With r²SCAN, we obtain for tetragonal Gd₂BiN (space group P4/nmm) (remark: the magnetic order is undecided) a maximum local moment m_max of 6.92 μ_B, a J_s of 1.69 T, a magnitude of the spin polarization at the Fermi level of 100 % and an energy gain of the FM state over the most stable alternative spin configuration of 1 meV per magnetic atom.
Calculations on AgAlO2 (space group P63/mmc) with r²SCAN yield a total magnetic moment per atom of 0.00 μ_B/atom.
Calculations on hexagonal ThIrSn (space group P6̄2m) with r²SCAN yield a modulus of rigidity of 61 GPa and an E-modulus of 159 GPa.
With HSE06, we obtain for langasite-type Sr₃Fe₃SbSi₂O₁₄ a mean atomic volume of 13.5 A^3/atom.
Calculations on triclinic Ag₃Zr₂F₁₄ (space group P1̄) with r²SCAN yield a K_0 of 37 GPa.
Calculations on monoclinic scandium pyrogermanate (Sc₂Ge₂O₇) (space group P2₁/c) with r²SCAN yield a ΔE_f of -2.69 eV/atom.
With r²SCAN, we obtain for tetragonal ScTi₂PtN (space group I4/mcm) a total magnetic moment per atom of 0.00 μ_B/atom.
With r²SCAN, we obtain for the (221) surface of CaPd4As2 (space group P42/mnm) an E_surf of 1.05 J/m^2.
With r²SCAN, we obtain for the (101) surface plane of orthorhombic chromium tetraboride (CrB₄) (space group Pnnm) a r2SCAN-calculated energy of nondissociative adsorption of N₂ of -0.47 eV.
Calculations on tetragonal CdZn₃S₄ (space group I4̄2m) with r²SCAN yield a K_0 of 73 GPa.
With r2SCAN+rVV10, we obtain for orthorhombic Sb₄Te₂SeS₃ (space group Pmc2₁) a density of 5.53 g/cc, an energy above the lowest-energy combination of other phases of 41 meV atom⁻¹ and an atomisation energy per atom of 3.03 eV/atom.
With HSE06, we obtain for triclinic Tb₃AuO₆ (space group P1̄) (remark: 4f levels left out) a calculated E_g of 3.52 eV.